Computed values

With r2SCAN ΔSCF on r2SCAN+rVV10 geometries, we obtain for a surface Cu atom (bonded to 9 Cu, and to Al of the adsorbate; level with the adsorbate-free surface's top heavy atom; one of 2 alike) beside intact adsorbed AlMe2F on clean Cu(111) surface (1.14 nm⁻² coverage) (remark: its lab check passed, but had no case like this) a core-level Cu 2p3/2 binding energy (from the Fermi level, calibrated to one measured line) of 932.72 eV, a core-level Cu 2p3/2 binding-energy shift (relative to the substrate's own line) of -0.08 eV, an initial-state part of the Cu 2p3/2 shift (relative to the substrate's own line) of -0.12 eV and a final-state (screening) part of the Cu 2p3/2 shift (relative to the substrate's own line) of 0.04 eV.